First-principles data

monoclinic Mn$_{10}$PbSi (space group C2/m) was studied in PBEsol (remark: doubtful), where its longitudinal wave speed c$_L$ in a polycrystal equals 5.979 km/s, its S-wave velocity of the polycrystalline material equals 3.240 km/s and its Debye temperature (elastic) equals 473.2 K.